Computed values

vdW-DF run on WInO4 (P-3m1, trigonal) (remark: doubtful) finished: orientationally averaged effective hole mass (harmonic average) = 3.106 m0
r2SCAN run on Sr3CaO4 (Pm-3m, cubic) finished: orientationally averaged effective hole mass (harmonic average) = 0.928 m0